{"formula": "hcp Er", "xc": "LAK", "remark": "4f moments left out", "site-resolved spin magnetic moment of Er [μ_B]": 0.38, "measured": "ordered moment = 9 μB (hcp, for Er, neutron diffraction)"}